DD-PBE0 on HSE06 geometries gives a Hf_Al-Hf_Al pair in alpha-aluminium oxide (charge -1, spin 1/2, about Ci symmetry, nucleus: Al with 6 O at 1.83 to 1.99 Å, 3.23 Å from the atom with the most spin, mean of 2 alike) an aluminum-27 nuclear quadrupole coupling eQV_zz/h of -4.22 MHz and a N↑ − N↓ in the atom's Voronoi cell of 0.007 electrons.

r2SCAN on HSE06 geometries gives a Ti_Al-Zr_Al pair in wurtzite aluminium nitride (P63mc, hexagonal) (charge +1, spin 1/2, about Cs symmetry, nucleus: Al with 4 N at 1.87 to 1.90 Å, 3.16 Å from the atom with the most spin, mean of 2 alike) an aluminum-27 nuclear quadrupole coupling eQV_zz/h of 2.07 MHz and a N↑ − N↓ in the atom's Voronoi cell of 0.003 electrons.